Simulation summary

compound & symmetry & method & formation enthalpy [eV per atom] \\
\hline
BiPS4 & Ibca & PBE0 & -0.34 \\
orthorhombic LiMgVO$_{4}$ & Cmcm & HSEsol & -2.65 \\